Computed values

Ba2SrCaP2O in Cmcm / PBEsol / effective mass of electrons 0.18 mₑ
Zn₄Cd₆SeSTe₈ in P1, No. 1, (001) plane strained biaxially by -0.5% / r2SCAN / harmonic mean of the directional hole effective masses 0.233 mₑ / strain-induced change in total energy 0.391 meV atom⁻¹ / average in-plane stress (σxx + σyy)/2 (tensile > 0) -0.320 GPa
CdZnGeSe₄ in I4̄, No. 82 / TPSS / effective mass of electrons 0.14 mₑ
TaNbW2Co8 in P3m1, -1.5% uniaxial strain along [1-100] / HSE06 / mean atomic volume 11.9 A^3/atom